Calculated properties

cubic LiNbFeSn in F$\bar{4}$3m, #216, neutral Sn-on-Nb antisite defect, cell size N$_{atoms}$ = 32 by DFT-PBEsol (remark: doubtful: the moment doesn't fit the electron count, so bands are partly filled on this k-mesh) => net spin moment of the cell 0.597 μB, largest spin moment on one atom 0.132 μB
hexagonal Pt$_3$Sn (10$\bar{1}$0) in P6$_3$/mmc, #194, film thickness 9.8 Å by r²SCAN+SOC (remark: doubtful: it includes the strain energy of another functional's geometry) => surface energy 1.20 J/m2
triclinic Hg$_7$Se$_2$Te$_5$ in P1, #1 by r²SCAN+D3(BJ)-ATM => theoretical gap between filled and empty levels 0.000 eV
Ge6SnSe8 in R-3, sheet, 2 layers by SOGGA => electron affinity 4.71 eV
tetragonal WNi$_3$ (100) in I4/mmm, #139, film thickness 8.9 Å by hybrid DFT (HSE06) => theoretical band gap 0.00 eV
rhombohedral CuIn$_4$MnSe$_8$ in R3m, #160, neutral interstitial In, cell size N$_{atoms}$ = 28 by hybrid DFT (HSE06) => net spin moment of the cell 9.527 μB, largest spin moment on one atom 4.473 μB
orthorhombic Hf$_2$MoC$_2$N in Imm2, #44 by hybrid DFT (HSE06) => density of states within about 0.4 eV of the Fermi level 0.275 states/eV per atom
rhombohedral Rb$_2$K$_2$ZnP$_2$ in R3m, #160 by WC (remark: doubtful: it includes the strain energy of another functional's geometry) => energy of formation -0.38 eV/atom
tetragonal Nb$_2$Ni in P4/nmm, #129 by DFT (r2SCAN) => density of states within about 0.4 eV of the Fermi level 0.876 states/eV per atom
ZrCd in P4/nmm, (110) surface, 4.3 Å film by DFT (r2SCAN) => density of states within about 0.2 eV of the Fermi level 1.074 states/eV per atom
Ni3Ti-type TiPd$_3$, substitutional Pb on the Ti site (site 2 of 2), substituted fraction x = 1/12 by DFT (r2SCAN) => density of states within about 0.4 eV of the Fermi level 0.383 states/eV per atom
rhombohedral Sr$_2$RuCuO$_6$ in R3, #146 by WC => net moment 0.10 μB/atom
double perovskite Sr$_2$AlTaO$_6$, substitutional Ga on the Al site, substituted fraction x = 1/4 by RS-DDH => theoretical widest gap near the Fermi level 6.052 eV, theoretical gap between filled and empty levels 6.052 eV
cubic VMo (110) in Pm$\bar{3}$m, #221, film thickness 10.7 Å by DFT (r2SCAN) => density of states within about 0.2 eV of the Fermi level 0.863 states/eV per atom
triclinic Ag$_4$ZnCdSi$_2$S$_4$Se$_4$ in P1, #1 by hybrid DFT (HSE06) => energy of formation -0.51 eV/atom
tetragonal Ti$_2$Ag (100) in I4/mmm, #139, film thickness 7.3 Å by hybrid DFT (HSE06) => density of states within about 0.2 eV of the Fermi level 0.675 states/eV per atom
CrB-type SrGe (001) in Cmcm, #63, film thickness 14.5 Å by DFT (r2SCAN) => density of states within about 0.2 eV of the Fermi level 0.212 states/eV per atom
Fe3N2 in Pnma, (100) surface, 5.7 Å film by DFT-PBEsol (remark: doubtful) => mean distance to the nearest neighbour 1.855 Å, distance between the film's outermost nuclei 4.838 Å, shortest distance between two atoms 1.789 Å
rhombohedral K$_5$LiSbAs in R3m, #160 by MACE-MPA-0 (machine-learned potential) => energy of formation -0.39 eV/atom
orthorhombic IrNi$_5$ (010) in Amm2, #38, film thickness 7.6 Å by hybrid DFT (HSE06) => net moment 0.94 μB/atom
rhombohedral Co$_2$AgCu$_2$ in R3m, #160, substitutional Ni on the Cu site (next to 6 Co and 6 Cu), substituted fraction x = 1/14 by DFT (r2SCAN) => density of states within about 0.4 eV of the Fermi level 0.590 states/eV per atom, spin polarisation near the Fermi level -55.48 %, net spin moment of the cell 26.44 μB, largest spin moment on one atom 1.986 μB
Ir3Co4 in R-3m by SevenNet-l3i5 (machine-learned potential) => energy of formation 0.01 eV/atom
monoclinic SnGeBi$_2$Se$_5$ (010) in Cm, #8, film thickness 5.8 Å by SCAN+rVV10 => electron affinity 3.59 eV
rhombohedral K$_4$NaAt$_5$ in R$\bar{3}$m, #166, substitutional Te on the At site (site 2 of 3), substituted fraction x = 1/15 by rVV10 => theoretical widest gap near the Fermi level 1.938 eV, theoretical gap between filled and empty levels 0.023 eV